DFT results

We ran optB88-vdW//rev-vdW-DF2 on the reaction Ti(CH3CH(CH3)O)4(NH2)* → Ti(CH3CH(CH3)O)3(NH2)* + CH3CH(CH3)O* on N/Ti-terminated TiN(100) (remark: this method puts whole depositions too far uphill) and found that its ΔE of reaction with adsorbates at infinite separation is 0.11 eV.